* monoclinic lead monoselenide (PbSe) (Cm): r2SCAN+rVV10 frequency of the highest phonon mode 174 cm-1, highest long-wavelength LO phonon frequency ωLO 172 cm-1, average phonon frequency ⟨ω⟩ 90 cm-1, equivalent Debye temperature for the first phonon frequency moment 173 K, largest phonon DOS gap 20 cm-1, zero-point energy 16.7 meV atom⁻¹ [experimental value: PbSe (NaCl type, Fm-3m): zone-centre LO phonon 133 cm⁻¹ (300 K); PbSe (cubic, Fm-3m): Debye temperature 138 K (single crystal)]
* rhombohedral gold(III) oxide chloride (AuOCl) (R-3): r²SCAN frequency of the highest phonon mode 643 cm-1, highest long-wavelength LO phonon frequency ωLO 641 cm-1, average phonon frequency ⟨ω⟩ 277 cm-1, equivalent Debye temperature for the first phonon frequency moment 531 K, largest phonon DOS gap 159 cm-1, zero-point energy 51.5 meV atom⁻¹
* cubic PtAg3 intermetallic (Pm-3m): r²SCAN frequency of the highest phonon mode 186 cm-1, average phonon frequency ⟨ω⟩ 114 cm-1, equivalent Debye temperature for the first phonon frequency moment 219 K, largest phonon DOS gap 0 cm-1, zero-point energy 21.3 meV atom⁻¹, specific isochoric heat capacity cv at T = 298 K 0.187 J/(g K)
* Nd3WO6(BO3) (P63): r²SCAN frequency of the highest phonon mode 1349 cm-1, highest long-wavelength LO phonon frequency ωLO 1349 cm-1, average phonon frequency ⟨ω⟩ 401 cm-1, equivalent Debye temperature for the first phonon frequency moment 770 K, largest phonon DOS gap 319 cm-1, zero-point energy 74.6 meV atom⁻¹
* cubic perovskite CsCdBr3 (Pm-3m): r2SCAN+rVV10 frequency of the highest phonon mode 194 cm-1, highest long-wavelength LO phonon frequency ωLO 192 cm-1
* alpha-V3S: r²SCAN frequency of the highest phonon mode 460 cm-1, average phonon frequency ⟨ω⟩ 260 cm-1, equivalent Debye temperature for the first phonon frequency moment 499 K, largest phonon DOS gap 38 cm-1, zero-point energy 48.4 meV atom⁻¹, specific isochoric heat capacity cv at T = 298 K 0.469 J/(g K)
* rhombohedral cadmium carbodiimide (CdCN2) (R-3m): r²SCAN frequency of the highest phonon mode 2221 cm-1, highest long-wavelength LO phonon frequency ωLO 2218 cm-1, average phonon frequency ⟨ω⟩ 521 cm-1, equivalent Debye temperature for the first phonon frequency moment 999 K, largest phonon DOS gap 655 cm-1, zero-point energy 96.9 meV atom⁻¹
* cubic LiScPdGe (lithium scandium palladium germanide) (F-43m): r²SCAN frequency of the highest phonon mode 408 cm-1, highest long-wavelength LO phonon frequency ωLO 384 cm-1, average phonon frequency ⟨ω⟩ 214 cm-1, equivalent Debye temperature for the first phonon frequency moment 410 K, largest phonon DOS gap 120 cm-1, zero-point energy 39.7 meV atom⁻¹